r2SCAN gives a Ga atom (bonded to 4 O; 2.75 Å from the defect) at an O vacancy holding two H (charge 0; as two H on metals; the missing O was bonded to 1 In, 1 Ga and 1 Zn; nearest metals Ga at 1.9 Å, Zn at 2.3 Å, In at 2.5 Å, Ga at 2.8 Å and Ga at 3.1 Å) in InGaZnO4 (amorphous) (remark: not checked against measurements; a learned potential made the glass; includes a lasting rearrangement of the glass; with the core hole its sign may differ) an initial-state Ga 1s binding-energy shift (relative to its element's mean in the defect-free film) of 0.26 eV and an initial-state Ga 1s binding-energy shift (relative to the same atom without the defect) of 0.18 eV.